Simulation summary

Task: estimate the HSE06 on r2SCAN geometries result for the nearest metal to an H on metal at an O vacancy holding one H (charge +1) in low-density a-InGaZnO4 (ρ = 5.24 g/cm³) (remark: such values missed their lab check; a learned potential made the glass; some sites aren't minima in HSE06; some sites include a lasting rearrangement of the glass).
Answer: mean abs(C_Q) of ⁶⁷Zn for 7 sites with Zn as that atom 19.9 MHz, min abs(C_Q) of ⁶⁷Zn over 7 sites where the atom is Zn 13.2 MHz, ⁶⁷Zn NMR quadrupolar coupling magnitude abs(C_Q), highest of 7 Zn sites 31.4 MHz, ⁶⁷Zn C_Q magnitude std. dev. (1σ, 7 Zn sites) 6.1 MHz, arithmetic mean of the unsigned ⁷¹Ga quadrupole couplings C_Q (eQV_zz/h) at 13 such gallium sites 16.1 MHz and smallest magnitude of the ⁷¹Ga quadrupole coupling constant C_Q over 13 sites where the metal is Ga 5.2 MHz